Computed values

[r2SCAN] Ti3Al5 [Pmmm]: DOS within ~0.2 eV of EF = 0.524 states/eV per atom